DFT results

* ZrN, (10-10) film, about 8 Å thick, with Nb for the outermost Zr: rev-vdW-DF2 average DOS within approximately ±0.2 eV of the Fermi level 0.407 states/eV per atom
* In3GaSe3S [P3m1, No. 156]: PBE+D3(BJ) mean atomic volume 27.2 Å3/atom